Simulation summary

Q: What does r2SCAN give for SnCuCe₃S₇ (space group P6₃)?
A: The cerium site moment is 0.99 Bohr magnetons.